reaction Zr(CH3)Cp2* → ZrCp2* + CH3* on Al-terminated D023-ZrAl3(110)
functional: rev-vdW-DF2
Zr–C distance in the transition state, breaking bond: 3.12 Å
ν‡ (magnitude of the imaginary frequency, fixed slab): 28 cm^-1
net Bader charge of the adsorbate at the transition state: -0.27 e
ZPE difference between transition state and initial state: -0.03 eV